formula & case & functional & remark & mass-weighted displacement ΔQ between the charge states (+1/0) [amu^½ Å] & largest displacement of an atom between the charge states (+1/0) [Å] \\
\hline
m-hafnia & hafnium monovacancy, overall spin moment 1 μB when the defect charge is +1, 0 μB when it is 0 & r2SCAN & the same atoms are lower as another defect & 2.80 & 0.15 \\